Simulation summary

We ran r2SCAN on ScTaO4 (P21/c) and found that its electron DOS effective mass is 1.1 m_0, its conduction band effective density of states N$_{c}$ at room temperature is 3e+19 cm⁻³, its energy difference between the first and second conduction bands is 0.53 eV, its hole mass is 2.3 m_0, its hole DOS effective mass is 2.4 m_0 and its effective density of states in the valence band at room temperature is 9.5e+19 cm⁻³.

When hexagonal TbTmH$_{2}$Br$_{4}$ (P-6m2, hexagonal) is calculated with r2SCAN+rVV10, the electron DOS effective mass is 4.8 m_0, the conduction band effective density of states N$_{c}$ at room temperature is 2.6e+20 cm⁻³, the energy difference between the first and second conduction bands is 0.12 eV, the hole mass is 1.5 m_0, the hole DOS effective mass is 1.8 m_0 and the effective density of states in the valence band at room temperature is 6.3e+19 cm⁻³.